We ran SCAN on SnHfZnMgO6 [R3, no. 146] and found that its computed bandgap energy is 3.8 eV.
We ran PET-OMat-S (machine-learned potential) on GeSi2O6 [C222, no. 21] (-2% biaxial strain in the (100) plane) and found that its atomic volume is 15 Å³/atom.
We ran PBEsol on a sheet of BiSbN2F2 (on the lattice of BiAsN2F2) and found that its ionization energy is 5.9 eV.
When ordered Ta0.5Nb0.5O2 [Cmmm, no. 65] is calculated with PET-OMat-S (machine-learned potential), the lowest optical phonon frequency at Γ (imaginary shown as negative) is 95.27 cm⁻¹.
When IrRu3 [Pmm2, no. 25] (+1.5% biaxial strain in the (010) plane) is calculated with r2SCAN, the density of states N(E) averaged over approximately EF ± 0.2 eV is 0.802 states/eV per atom, the average Fermi velocity is 5.858 10⁵ m/s, the strain energy per atom is 13.19 meV per atom and the ⟨σ∥⟩ (tension positive) is 10.04 GPa.
We ran r2SCAN on ordered Zr0.75Ti0.25O2 [Amm2, no. 38] (at 4 GPa) and found that its a is 3.540 Å, its lattice constant b is 7.051 Å, its unit-cell parameter c is 10.34 Å, its D_calc is 5.786 g cm⁻³, its average nearest-neighbor distance is 2.007 Å and its shortest O nearest-neighbour distance is 1.937 Å.
When antifluorite K2Se (-1.5% biaxial strain in the (001) plane) is calculated with GW (G0W0 from PBE), the computed bandgap energy is 3.9 eV.
When MoKS2 [P-1, no. 2] (+2% uniaxial strain along [100], other dimensions held) is calculated with PBE, the strain energy per atom is 3.533 meV per atom and the uniaxial stress σ (positive in tension) is 2.776 GPa.
When CdSnO2 [P4/nmm] (on the lattice of MgSnO2) is calculated with r2SCAN+D3(BJ), the average nearest-neighbor distance is 2.197 Å and the average distance from the Cd site to its 4 nearest neighbors is 2.189 Å.
When Ga3AlAs4 [Cm] is calculated with GLLB-SC, the computed bandgap energy is 1.4 eV. In experiments on Ga0.75Al0.25As (alloy, F-43m), the band gap is 1.81 eV (film, 300 K, direct, reflectivity).
When an isolated sheet of TlI (+1.5% biaxial strain in its plane) is calculated with rev-vdW-DF2 (remark: without LO-TO splitting), the maximum zone-center phonon frequency (no LO-TO splitting) is 88 cm⁻¹.
When Zr2HfGeO8 [P-4m2, no. 115] (at 8 GPa) is calculated with PBEsol, the a is 3.477 Å, the unit-cell parameter c is 10.30 Å, the D_calc is 7.489 g cm⁻³, the average nearest-neighbor distance is 1.999 Å, the shortest Ge nearest-neighbour distance is 1.952 Å and the longest Ge–X distance (X = first-shell neighbor) is 1.952 Å.
When ScNa3F2Cl4 [I4/mmm, no. 139] is calculated with PBE, the E_form is -2.3 eV per atom.
When WCoPb2S6 [Fm-3m, no. 225] (at 8 GPa) is calculated with PBE, the a is 9.115 Å, the D_calc is 7.452 g cm⁻³, the average nearest-neighbor distance is 2.435 Å and the average distance from the Pb site to its 12 nearest neighbors is 3.223 Å.
We ran CHGNet 0.3.0 (machine-learned potential) on FeSb [P63/mmc, no. 194] and found that its atomic volume is 18 Å³/atom.
When Ru5Nb3HfTi [Pm, no. 6] is calculated with PBEsol (remark: doubtful: it includes the strain energy of another functional's geometry), the E_form is -0.4 eV per atom.
We ran PBEsol on AlGe2TaO6 [Fm-3m] and found that its atomic volume is 11 Å³/atom.
When MnCdCu4Si2Se8 [Pm] is calculated with PBE (remark: doubtful: it includes the strain energy of another functional's geometry), the E_form is -0.3 eV per atom.
We ran TASK on Be3B2O6 [P42/mnm, no. 136] and found that its computed Eg^dir is 10.35 eV.
When Bi3AuGa2 [P6/mmm, no. 191] is calculated with PBE, the E_form is 0.1 eV per atom.
We ran r2SCAN on WAsI [P-6m2, no. 187] (remark: doubtful: it includes the strain energy of another functional's geometry) and found that its E_form is 0.5 eV per atom.
We ran PBEsol on BaCd4La [F-43m] and found that its a is 8.620 Å, its D_calc is 7.529 g cm⁻³ and its average nearest-neighbor distance is 3.209 Å.
We ran LDA on Mg2AsBr [R3m, no. 160] (remark: without LO-TO splitting) and found that its maximum zone-center phonon frequency (no LO-TO splitting) is 336 cm⁻¹.
When ZrTi3O8 [C222] (+1.2% shear strain between [100] and [010]) is calculated with PBE, the shortest Zr nearest-neighbour distance is 2.059 Å and the longest Zr–X distance (X = first-shell neighbor) is 2.126 Å.